DFT results

MoCu4Al3 [P4/mmm], keeping the MoRu4Al3 lattice by vdW-DF-cx → magnetic moment per atom 0.05 μ_B/atom
NiMoO3 [R-3], biaxial ε_∥ = +1%, (0001) plane by r2SCAN → magnetic moment per atom 0.20 μ_B/atom
MoVS2Se2 [P3m1] by BEEF-vdW → magnetic moment per atom 0.16 μ_B/atom
VTe2 [P-6m2] by SOGGA → magnetic moment per atom 0.30 μ_B/atom
Ni8Sn [I4/mmm], -3% biaxial strain in the (001) plane by HSE06 → magnetic moment per atom 0.60 μ_B/atom
Cu2MnSnSSe3 [Cm] by HSE06 → magnetic moment per atom 0.62 μ_B/atom
MgMnPt2 [Cmmm] by r2SCAN → magnetic moment per atom 1.14 μ_B/atom
V5Fe3 [Cmmm] by PBEsol → magnetic moment per atom 0.03 μ_B/atom
HfFe5 [F-43m], +1.2% [110] uniaxial strain by HSE06 → magnetic moment per atom 2.05 μ_B/atom
V3S3SeTe2 [Cm] by r2SCAN+D3(BJ) → magnetic moment per atom 0.33 μ_B/atom
theta-MnN [I4/mmm], biaxial ε_∥ = +0.8%, (001) plane by PBEsol → magnetic moment per atom 0.00 μ_B/atom
CoAlGe [P4/nmm], +1% biaxial strain in the (110) plane by r2SCAN+rVV10 → magnetic moment per atom 0.19 μ_B/atom